Simulation summary

Task: estimate the HSE06 result for Co on Zn's site in ZnTe (space group F-43m) (in its lowest form at each charge) (remark: not checked against measurements).
Answer: P_min (q = -1, E_F at VBM), lowest principal value of the elastic dipole tensor P_ij (P > 0 for expansion) -2.4 eV, median eigenvalue of P_ij for q = -1 and E_F = E_v (positive = lattice expansion) -2.4 eV and largest eigenvalue of the defect force-dipole tensor at charge -1, with the Fermi level at the valence band edge (positive when the defect expands the lattice) -0.9 eV